Computed values

At the r²SCAN+rVV10 + harmonic transition-state theory on rescaled rev-vdW-DF2 geometries and vibrations level, outward N diffusion at stepped Ir(211) (weakest-bound N_ads of 4 per cell (5.5 atoms nm⁻²), starting 2.15–4.3 Å below the surface and ending in the first 2.15 Å below it, both at minimum-energy sites, coadsorbates staying on the surface) (remark: not checked against measurements) shows a lg(k/s⁻¹) at 200 °C of -5.5, a lg(k/s⁻¹) at 300 °C of -2.3 and a lg(k/s⁻¹) at 400 °C of 0.0.
According to rev-vdW-DF2 + harmonic transition-state theory, O in-diffusion at Al-terminated NiAl(100) (adsorbed oxygen at 10.6 atoms per nm² (7 per cell), only the most loosely bound atom leaving the adlayer, from its most favorable surface site to its most favorable site at most 2.15 Å below the surface) (remark: not checked against measurements; the layer reconstructs the surface, and other reconstructions may be lower; metastable, as a structure with a displaced host atom lies lower; a whole plane shifted sideways, so it may depend on the slab's size; rough, as the saddle is mainly a motion of other atoms; the saddle leads to a state with a displaced host atom) has a lg(k/s⁻¹) at 200 °C of -2.9, a lg(k/s⁻¹) at 300 °C of -0.1 and a lg(k/s⁻¹) at 400 °C of 1.8.
According to r²SCAN+rVV10 + harmonic transition-state theory on rescaled rev-vdW-DF2 geometries and vibrations, inward N diffusion at Mo(100) (initial state: most stable subsurface site down to 2.15 Å, final state: most stable site 2.15–4.3 Å deep, moving atom: the most weakly adsorbed of 4 N per cell (5.0 nm⁻²), others remain adsorbed) (remark: not checked against measurements) has a lg(k/s⁻¹) at 200 °C of -7.1, a lg(k/s⁻¹) at 300 °C of -3.6 and a lg(k/s⁻¹) at 400 °C of -1.1.
At the rev-vdW-DF2 + harmonic transition-state theory level, outward diffusion of B at the Cu(100) surface (1.7 B atoms/nm², from its most stable site up to 2.15 Å deep to that on the surface) (remark: not checked against measurements; a host atom moved far off its site; metastable, as a structure with a displaced host atom lies lower) shows a lg(k/s⁻¹) at 200 °C of 11.2, a lg(k/s⁻¹) at 300 °C of 11.5 and a lg(k/s⁻¹) at 400 °C of 11.7.